Sb2Se3, sheet, isotropic in-plane strain of +1%
functional: DFT-PBEsol
electron effective mass: 0.12 m_e